Q: What does HSE03 give for InCuMgTe$_{3}$(010) (Cm, no. 8) (8.9 Å thick)?
A: The theoretical minimum direct band gap is 1.889 eV.

Q: What does DFT (PBEsol) give for Pt$_{12}$VNbTi$_{2}$ (I4/mmm, no. 139)?
A: The volume is 14.9 Å³/atom.